Simulation summary

| Formula | Space group | Case | Method | Remark | Result |
|---|---|---|---|---|---|
| barium ruthenate | P6<sub>3</sub>mc, No. 186 | - | rVV10+U | doubtful: the cells may be in different spin or electronic states, so their differences needn't come from the stated change | density of states within about 0.4 eV of the Fermi level 0.600 states/eV per atom |
| UCs2I4Br2 | No. 139 | - | HSE06 hybrid DFT | - | largest spin moment on one atom 1.952 μB |
| Ca<sub>2</sub>Zn<sub>7</sub>In | C222, No. 21 | copper-on-zinc substitution (CuZn) (site 3 of 5), 1 of 21 replaced | HSE06 hybrid DFT | - | density of states within about 0.4 eV of the Fermi level 0.367 states/eV per atom |
| ordered GeSe<sub>0.5</sub>Te<sub>0.5</sub> | R3m, No. 160 | 2D form, 1 layer thick | HSEsol | - | calculated smallest direct gap 1.623 eV |
| Au<sub>2</sub>Cu<sub>4</sub>Sn<sub>5</sub>Bi | P3m1, No. 156 | - | r2SCAN+SOC | - | density of states within about 0.4 eV of the Fermi level 0.346 states/eV per atom |
| Sc2As | P-62m | neutral As vacancy (site 1 of 2), 27-atom cell, Sc-rich | r2SCAN meta-GGA | - | formation energy 1.14 eV |
| Co6Ga4Sn3Ge | C2 | - | PET-OMat-S (machine-learned potential) | - | shear modulus (Hill average) 47.19 GPa; Young's modulus (Hill average) 125.2 GPa; highest zone-centre vibration of the computed cell 272.2 cm⁻¹; energy of mixing from Co3Ga2Ge2 and Co3Ga2Sn2 in the Immm structure 8.080 meV/atom; Poisson's ratio (Hill average) 0.327; longitudinal speed of sound in a polycrystal 4.665 km/s |
| Sc<sub>2</sub>RuAl<sub>3</sub> | P6<sub>3</sub>/mmc, No. 194 | - | SG4 | - | density of states within about 0.4 eV of the Fermi level 0.634 states/eV per atom |